At the transition-state theory on r2SCAN+rVV10 level, the etch step (*O)3TiF + HCl(g) → (*O)2TiClF···*OH (HCl adding across the Ti-O back bond; Ti in place of the reacting Si atom) on α-cristobalite SiO2(101) with 4.9 single silanols per nm² (1.63 nm² cell) (remark: this method missed its lab check on barriers) shows a log10 of the forward rate per vacant site (s⁻¹) from the gas at a reactant partial pressure of 1 Torr and 25 °C of 2.1, a log10 of the forward rate per vacant site (s⁻¹) from the gas at a reactant partial pressure of 1 Torr and 250 °C of 2.3, a log10 of the forward rate per vacant site (s⁻¹) from the gas at a reactant partial pressure of 1 Torr and 600 °C of 2.5, a log₁₀ of the surface reaction rate constant k (s⁻¹) from the adsorbed state at 25 °C of 4.1, a log₁₀ of the surface reaction rate constant k (s⁻¹) from the adsorbed state at 250 °C of 7.6 and a log₁₀ of the surface reaction rate constant k (s⁻¹) from the adsorbed state at 600 °C of 9.5.